| Crystal | Symmetry | System | Theory | Remark | Result |
|---|---|---|---|---|---|
| B2 Co1 Ir1 Sr1 | I-4m2 | - | HSE06 | - | lowest optical phonon frequency at Γ (imaginary shown as negative) 100.3 cm-1 |
| ordered In0.5Al0.5P0.5As0.5 | R3m | - | r2SCAN | - | lowest optical phonon frequency at Γ (imaginary shown as negative) 48.67 cm-1 |
| Cu6 S4 Se4 Sn1 W1 | Imm2 | - | PBEsol | - | lowest optical phonon frequency at Γ (imaginary shown as negative) 46.04 cm-1 |
| Ag2Ga2S3Te | C2 | +0.75% biaxial strain in the (010) plane | HSE06 | - | lowest optical phonon frequency at Γ (imaginary shown as negative) 34.41 cm-1 |
| Ge3 O4 | P21/c | +0.75% uniaxial strain parallel to [001] | r2SCAN+rVV10 | - | lowest optical phonon frequency at Γ (imaginary shown as negative) 107.7 cm-1 |
| Mg2 N2 Sr1 | P-3m1 | - | PBEsol | - | lowest optical phonon frequency at Γ (imaginary shown as negative) 136.7 cm-1; average κL at room temperature 10.07 W/(m K); phonon thermal conductivity κph in the plane normal to c at room temperature 11.37 W/(m K); lattice thermal conductivity in the c direction at room temperature 7.493 W/(m K); average κL at room temperature (isotopically pure) 10.23 W/(m K) |
| Al1 Cl6 Cs2 Na1 | Fm-3m | - | r2SCAN+D3(BJ) | - | lowest optical phonon frequency at Γ (imaginary shown as negative) 58.54 cm-1; orientationally averaged electronic relative permittivity εr,∞ 2.767; directionally averaged long-wavelength refractive index 1.663; Δn (ne − no) 0.000 |
| YGaH6 | R-3m | +2% biaxial strain in the (0001) plane | PET-OMAD-S (machine-learned potential) | - | lowest optical phonon frequency at Γ (imaginary shown as negative) -141.1 cm-1 |
| Ga2Al2PSb3 | R3m | - | PET-OMat-S (machine-learned potential) | - | lowest optical phonon frequency at Γ (imaginary shown as negative) 39.27 cm-1 |
| Mg2CdZnSe4 | P-42m | - | r2SCAN | - | lowest optical phonon frequency at Γ (imaginary shown as negative) 55.32 cm-1; orientationally averaged electronic relative permittivity εr,∞ 5.217; directionally averaged long-wavelength refractive index 2.284; Δn (ne − no) -0.029 |
| GaAl3PAs3 | Cm | -1.5% biaxial strain in the (010) plane | PBEsol | - | lowest optical phonon frequency at Γ (imaginary shown as negative) 64.65 cm-1; orientationally averaged electronic relative permittivity εr,∞ 9.894; directionally averaged long-wavelength refractive index 3.146 |
| F6 W1 Yb1 | Fm-3m | - | HSE06 | doubtful: the result may have an error that comes from the set-up or the analysis | lowest optical phonon frequency at Γ (imaginary shown as negative) -1548 cm-1 |
| AlB2-type hafnium diboride | - | +2.25% (10-10) biaxial strain, out-of-plane dimension fixed | r2SCAN | - | lowest optical phonon frequency at Γ (imaginary shown as negative) 407.2 cm-1 |
| Sn6 Zr1 | Fm-3m | - | MACE-MPA-0 (machine-learned potential) | - | lowest optical phonon frequency at Γ (imaginary shown as negative) 17.50 cm-1 |
| Nb3 W1 | Pm-3n | +2.25% shear, axes [001] and [110] | r2SCAN | - | lowest optical phonon frequency at Γ (imaginary shown as negative) 95.09 cm-1 |
| Mg2 S3 Zn1 | Cc | - | PBEsol | - | lowest optical phonon frequency at Γ (imaginary shown as negative) 72.64 cm-1; orientationally averaged electronic relative permittivity εr,∞ 4.704; directionally averaged long-wavelength refractive index 2.169 |